{"compound": "(110) Bi2PdO4 surface", "space_group": "P4/ncc", "system": "terminated by a half-occupied layer of Bi, with 2 O beneath, from the bulk band edges", "method": "HSE", "electron affinity [eV]": 2.22}
{"compound": "(210) Sr2BN2F surface", "space_group": "Pnma", "system": "N-terminated, with F beneath, from the bulk band edges", "method": "HSE", "electron affinity [eV]": 0.74}
{"compound": "CaSi2B2O8", "space_group": "P-1", "system": "(100) surface, ending in O over SiO, from the bulk band edges", "method": "r²SCAN", "electron affinity [eV]": 1.37}
{"compound": "(001) WMo2O6 surface", "space_group": "P42/mnm", "system": "Mo-terminated, with 2 O beneath, from the bulk band edges", "method": "r2SCAN+U", "electron affinity [eV]": 2.17}
{"compound": "(111) Y2MgHfO6 surface", "space_group": "P21/c", "system": "O-terminated, with 2 O, O and O beneath, from the bulk band edges", "method": "r²SCAN", "electron affinity [eV]": 1.69}
{"compound": "(101) orthorhombic La2TiO5 surface", "system": "O-terminated, with Ti beneath, from the bulk band edges", "method": "HSE", "electron affinity [eV]": 1.36}
{"compound": "(11-3) AgSbAsO6 surface", "space_group": "C2/c", "system": "O-terminated, with a half-occupied layer of Ag, AsO2 and O beneath, from the bulk band edges", "method": "r²SCAN", "electron affinity [eV]": 6.82}
{"compound": "(100) C8H8BF2LiN2O4 surface", "space_group": "P21/m", "system": "terminated by F (out of C2F), with B, O2F, 2 C, 2 H, 2 O, 2 H, 2 H, 2 C, Li, 2 C (out of C2F) and C2H2 beneath, from the bulk band edges", "method": "r2SCAN+rVV10", "electron affinity [eV]": 4.24}
{"compound": "(110) CaSn4Te5 surface", "space_group": "I4/mmm", "system": "CaSn4Te5-terminated, with CaSn4Te5 beneath, from the bulk band edges", "method": "r2SCAN+rVV10", "electron affinity [eV]": 3.56}
{"compound": "(101) Ge surface", "space_group": "P43212", "system": "Ge-terminated, with 2 Ge beneath, from the bulk band edges", "method": "HSE", "electron affinity [eV]": 4.53, "experimental value": "Ge (Fd-3m): electron affinity = 4.13 eV (300 K)"}
{"compound": "W2O2(PO4)(P2O7)", "space_group": "P-1", "system": "(01-1) surface plane, O-terminated, with O (out of 3 O), WOP, O, 2 O (out of 3 O) and O beneath, from the bulk band edges", "method": "r2SCAN+U", "electron affinity [eV]": 7.10}
{"compound": "Cu4HfTe4", "space_group": "I-42m", "system": "(101) surface, ending in half a plane of Cu over Te, from the bulk band edges", "method": "HSE", "electron affinity [eV]": 3.07}